α-AlF3(01-12) with one added AlF3 unit, added Al atom (originally bonded to 5 F) carrying 2 tfac (the surface has 2 F fewer; tfac = trifluoroacetylacetonate), 1.92 nm² cell by r²SCAN+rVV10 → Bader net atomic charge (NAC) of Al 2.62 e, total Bader charge on the ligands -1.68 e, outward displacement of the Al atom 0.57 Å, length of the shortest bond between Al and a surface atom 1.74 Å, number of remaining Al–surface bonds 2